First-principles data

We ran LDA on a nanosheet of Bi₂SeTe₂ (bilayer, one layer rotated by 180°, Te directly above Te) (remark: doubtful) and found that its valence band maximum below the vacuum level is 5.75 eV.
We ran MACE-MPA-0 (machine-learned potential) on CoNiPtCu₃ (P3m1) (1/1 superlattice) and found that its volume is 12.5 Å³/atom.
We ran mBJ on ordered AlSb₀.₅As₀.₅ (P4̄m2) (2/2 superlattice) and found that its me* is 0.25 mₑ.
We ran r2SCAN on Pb₃CdTe₂Se₂ (P2₁/m) (2/2 superlattice) and found that its mean bond length at the Te site for 6-fold coordination is 3.195 Å and its mean bond length at the Se site for 6-fold coordination is 3.063 Å.